## barium antimonide (Ba2Sb3) (space group P21/c)
r2SCAN+rVV10 results
shear modulus: 18 GPa
Young's modulus: 45 GPa

## Ti3Ge (space group I-4)
r2SCAN+rVV10 results
shear modulus: 66 GPa
Young's modulus: 170 GPa

## intermetallic Sc3In (space group Pm-3m)
r²SCAN results
shear modulus: 44 GPa
Young's modulus: 107 GPa

## intermetallic LiPd7 (space group Fm-3m)
r²SCAN results
shear modulus: 58 GPa
Young's modulus: 155 GPa

## NaCN2H (space group Pbcm)
r2SCAN+rVV10 results
shear modulus: 18 GPa
Young's modulus: 46 GPa

## KAu3Ge (space group P4/nmm)
r²SCAN results
shear modulus: 20 GPa
Young's modulus: 53 GPa

## Rb3OF (space group C2/c)
r²SCAN results
shear modulus: 6 GPa
Young's modulus: 15 GPa

## lanthanum gallium oxide (La3Ga5O12) (space group Ia-3d)
r²SCAN results
shear modulus: 76 GPa
Young's modulus: 197 GPa

## orthorhombic LiGaS2
r2SCAN+rVV10 results
shear modulus: 24 GPa
Young's modulus: 62 GPa

## intermetallic Ta2Mn3Ru (space group P63/mmc)
r²SCAN results
shear modulus: 111 GPa
Young's modulus: 276 GPa

## calcium gold hafnium oxide (Ca24AuHf3O32) (space group P4/mmm)
r²SCAN results
shear modulus: 71 GPa
Young's modulus: 175 GPa

## RuIr4 (space group I4/m)
r²SCAN results
shear modulus: 246 GPa
Young's modulus: 605 GPa